DFT results

SevenNet-l3i5 (machine-learned potential) gives AgIn5 (space group P4/mmm) a volume of 26 Å³ per atom.